Simulation summary

the second transition state in the aqueous cleavage of the Al-O bond of [Al(OH)3-OSi(OH)3]⁻ (a cluster model of a silicate of Al) by HF2⁻ (3 further explicit waters, etchant at 1 mol/L, a path on which the metal first binds the new group; at this point: Al-F forms) was studied in ωB97M-V/SMD//B3LYP-D4 (remark: continuum solvation is poor at so high a charge), where its Al-F Wiberg bond order (forming bond) equals 0.17.